{"formula": "trigonal W₂C", "sg": "P3̄1m", "case": "single additional Ta atom, having taken the site of one W, which it pushed off", "xc": "r2SCAN", "net Bader charge of tantalum [e]": 1.44, "local magnetic moment on Ta [μ_B]": 0, "defect relaxation volume [Å3]": 18.7, "minimum Ta-C distance [Å]": 2.15, "minimum Ta-W distance [Å]": 2.77}
{"formula": "bare Ta(110) slab", "case": "surface Ta atom (bonded to 10 Ta, and to Mo and Cl of the adsorbate; level with the adsorbate-free surface's top heavy atom) beside reacted MoCl5 (split into Mo (on Ta) and 5 × Cl (on Ta)), coverage 0.81 per nm²", "xc": "r²SCAN on r²SCAN+rVV10 geometries", "remark": "other products may be lower", "initial-state Bader charge of Ta (no core hole) [e]": 0.32, "final-state Bader charge of Ta, including the core-hole charge [e]": -0.39}